First-principles data

TaWMo2S8 (P3m1, no. 156), cell parameters taken from TaWV2S8 / SCAN+rVV10 / N(E) within ~0.4 eV of E_F 0.176 states/eV per atom
Cd6SeSTe4 (C2) / DFT-PBEsol (remark: doubtful: it relaxed to a cell whose proportions differ from the given one's by over 8%) / N(E) within ~0.4 eV of E_F 0.070 states/eV per atom
Ru4Al3Ga (Im-3m, no. 229) / DFT-r2SCAN / N(E) within ~0.4 eV of E_F 0.748 states/eV per atom / G_Hill 115.0 GPa / modulus of elasticity (Hill average) 294.7 GPa / highest Gamma-point phonon wavenumber of the calculated cell 354.3 cm⁻¹ / RuAl–RuGa mixing energy (Pm-3m endmembers as reference) -4.367 meV per atom / ν_H 0.281
Ge8SnSi (Cm) / rev-vdW-DF2 / N(E) within ~0.4 eV of E_F 0.053 states/eV per atom